low-density non-crystalline InGaZnO4 (mass density 4.75 g/cm³), O atom (bonded to 1 In, 1 Ga and 1 Zn at 1.82 to 2.04 Å), non-defective cell, melt-quench realization 2
functional: LAK on r2SCAN geometries
remark: such values missed their lab check; a learned potential made the glass
quadrupole coupling C_Q of ¹⁷O: 5.02 MHz